Computed values

## clean GaN(10-10) surface with one substitutional scandium atom at the nearest like top-layer site not directly bonded to the reacting site, reaction NH3(g) → NH2* + H* (dissociative adsorption; NH2 goes to the Ga atom and H to the N atom) at two bonded surface atoms (bare Ga and bare N), 1.32 nm² cell
r2SCAN+rVV10 results
remark: this method missed its lab check on barriers; the adsorbed state is at another site
Ea from the adsorbed state: 0.95 eV

## Si0.5Ge0.5(100)-(2×1):H (one H per dimer atom), etch step (*Si)2(*SiH)Ge(OH) + H2O(g) → (*Si)(*SiH)Ge(OH)2 + *SiH (H2O breaking the Ge-Si back bond), at the Ge that starts bonded to O at 1.81, Si at 2.40, Si at 2.42 and Si at 2.46 Å, whose 2.42 Å bond breaks, 1.22 nm² cell
RPBE//r2SCAN+rVV10 results
remark: r2SCAN+rVV10 missed its lab check on barriers; one random arrangement of the alloy
Ea (from the adsorbed state): 1.72 eV
barrier height relative to the separated reactants: 1.71 eV
backward activation energy Ea,b: 0.98 eV

## Br-terminated Si(001)-(2×1), reaction H(g) + Br* → HBr(g) (abstraction by a radical) at a surface Si atom, 2.36 nm² cell
HSE06-D3(BJ)//r2SCAN+rVV10 with a CCSD(T) cluster correction results
remark: r2SCAN+rVV10 missed its lab check on barriers
Ea from the adsorbed state: 0.31 eV
transition state energy with respect to the isolated reactants: 0.28 eV
reverse activation barrier measured from the adsorbed final state: 0.85 eV
overall activation energy, largest rise from any state to a later one, with desorption included: 0.31 eV

## OH-terminated α-cristobalite SiO2(101) (single silanols, 4.9 OH/nm²), reaction O-H* + MoOCl4 → O-MoOCl3* + HCl, 1.63 nm² cell
r2SCAN+rVV10 results
remark: this method missed its lab check on barriers; a lower path may exist
activation barrier relative to the adsorbed state: 0.78 eV
TS energy relative to separated reactants: -0.15 eV